Calculations on the band of the C-H stretch of CH3 bonded to C (the lower in wavenumber of 2 such; one mode per cell) at the reacting site before the step Et* → CH2=CH2* + H* (earlier: Et is adsorbed alone) on bare Mo(110) surface (1.1 nm² supercell) with PBEsol yield an average length of the stretching bonds of 1.183 angstrom.

Calculations on the band of the O-H stretch of weakly hydrogen-bonded OH bonded to Si (the higher in wavenumber of 2 such; one mode per cell) at the reacting site after the step La-O-H* + HfCl4 → La-O-HfCl3* + HCl (earlier: LaCp3 binds at O-H and loses Cp as CpH, then H2O replaces the grafted group's Cp with OH, releasing CpH (twice)) on OH-terminated α-cristobalite SiO2(101) with 4.9 single Si-OH groups per nm² (1.6 nm² supercell) with rev-vdW-DF2 (remark: the product may have lower forms) yield an average length of the stretching bonds of 0.979 angstrom.

With rev-vdW-DF2, we obtain for the band of the N-H stretch of NH bonded to two Si (2 modes per cell) at the reacting site after the step N-H* + Hf(NMe2)4 → N-Hf(NMe2)3* + HNMe2 on β-Si3N4(10-10) surface terminated with 4.5 NH2 and 4.5 NH per nm² (1.3 nm² supercell) (remark: the product may have lower forms) an average length of the stretching bonds of 1.021 angstrom.

With PBEsol, we obtain for the band of the antisymmetric Sn-C stretch of CH3 bonded to Sn (one mode per cell) at the reacting site after the step O-SnMe3* + H2O → O-SnMe2(OH)* + CH4 (earlier: SnMe4 binds at O-H and loses Me as CH4) on OH-terminated amorphous InGaZnO4 (6.9 OH nm⁻²) (1.2 nm² supercell) (remark: one small patch, and a learned potential made the glass; another conformer than in r2SCAN+rVV10; the product may have lower forms) an average length of the stretching bonds of 2.122 angstrom.

With PBEsol, we obtain for the band of the antisymmetric C-H stretch of CH3 bonded to Si (the 3rd highest in wavenumber of 3 such; 2 modes per cell) at the reacting site after the step SiMe3(NMe2) → SiMe3* + NMe2* on bare GaN(10-10) (1.0 nm² supercell) (remark: the product may have lower forms) an average length of the stretching bonds of 1.109 angstrom.

With rev-vdW-DF2, we obtain for the band of the O-H stretch of hydrogen-bonded OH bonded to two Hf (3 modes per cell) at the reacting site before the step N-H* + HfCl4 → N-HfCl3* + HCl on aminated monoclinic HfO2(001) with 3.8 bridging NH2 and 3.8 bridging OH per square nanometre (1.1 nm² supercell) an average length of the stretching bonds of 1.011 angstrom.

Calculations on the band of the Si-H stretch of SiH bonded to Ge and two Si (one mode per cell) at the reacting site after the step GeH4(g) → GeH3* + H* (at two bonded surface atoms (bare Ge and bare Ge)) on otherwise H-covered Si(110) (1.3 nm² cell) with PBEsol (remark: the product may have lower forms) yield an average length of the stretching bonds of 1.509 angstrom.

Calculations on the band of the Ir-H stretch of IrH bonded to 9 Ir (one mode per cell) at the reacting site before the step Cl* + H* → HCl (earlier: HCl dissociates at a bond to H) on bare Ir(111) (1.0 nm² cell) with r2SCAN+rVV10 yield an average length of the stretching bonds of 1.592 angstrom and a Cartesian spring constant between the bonded atoms along the internuclear axis of 16.5 eV/Å².